Computed values

r²SCAN+rVV10 gives SiH4 adsorbed on bare TiN(100) (coverage 0.86 per nm², intact) a minimum H-Ti distance between adsorbate H and surface Ti of 1.95 Å, a minimum Si-N distance between adsorbate Si and surface N of 1.75 Å and a largest change in d(Si–H) from the free to the adsorbed molecule of 0.178 Å.

r²SCAN+rVV10 gives SiH(NMe2)3 adsorbed on bare C54-TiSi2(001) (intact molecule, surface coverage 0.64 nm^-2) (remark: the thin slab distorts; the surface is metastable, as it has a lower form) a minimum H-Ti distance between adsorbate H and surface Ti of 2.02 Å, a largest change in d(Si–H) from the free to the adsorbed molecule of 0.034 Å, a largest change in d(C–H) from the free to the adsorbed molecule of 0.018 Å and a largest change in d(Si–N) from the free to the adsorbed molecule of -0.013 Å.

rev-vdW-DF2 gives atomic H adsorbed on clean Ti(0001) (surface coverage 0.84 /nm²) (remark: the program warned about an electronic state) a minimum H-Ti distance between adsorbate H and surface Ti of 1.98 Å.

r²SCAN+rVV10 gives trisilylamine adsorbed on bare anatase TiO2(101) (coverage 0.86 per nm², intact) (remark: at best metastable, as a reacted form is lower in r2SCAN+rVV10) a minimum H-Ti distance between adsorbate H and surface Ti of 2.20 Å, a largest change in d(Si–H) from the free to the adsorbed molecule of 0.020 Å and a largest change in d(Si–N) from the free to the adsorbed molecule of 0.014 Å.